Calculated properties

* K2CuVO5 in P2_1/m: HSE06 calculated band gap 2.4 eV
* Ca2HfTiN4 in Pmm2: HSE06 calculated band gap 2.1 eV